DFT results

We ran r²SCAN on ScGaAlInN4 [Pm] and found that its E_form is -0.97 eV per atom.

We ran HSE12s on a (110)-oriented slab of LaYAgCu (about 8 Å thick, with Cd for the outermost Ag) and found that its work function is 3.31 eV.

When CoNiB [Fdd2] is calculated with PET-OMat-S (machine-learned potential), the incompressibility is 224 GPa.

We ran HISS on a (010) film of IrAsTe (about 12 Å thick, with S for the outermost Te) and found that its computed VBM–CBM gap is 1.80 eV.

When Cu8Si3Ge [I4mm] is calculated with HSE (remark: doubtful: it includes the strain energy of another functional's geometry), the E_form is 0.08 eV per atom.

We ran r2SCAN+SOC on the (100) surface of Rh2In2Sn [P4/mbm] (10.6 Å film) and found that its work function is 4.47 eV.

When a selenium-on-arsenic substitution (site 6 of 7) in Ga5Al3PAs7 [P1] (1 in 14) is calculated with HSE, the computed maximum bandgap in the neighbourhood of the Fermi energy is 1.742 eV and the computed energy of the lowest unoccupied state relative to the highest occupied state is 0.000 eV.

We ran r2SCAN+rVV10 on a (100) slab of CaCoNiGe2 [I-4m2] (7.9 Å film) (remark: doubtful: it includes the strain energy of another functional's geometry) and found that its γ_surf is 1.64 J m⁻².